Calculations on L12 Au3Ni [Pm-3m] (at 2 GPa) with PBE yield a volume of 16.0 Å³/atom.
With PBE, we obtain for GeSi9 [No. 119] a volume of 20.7 Å³/atom.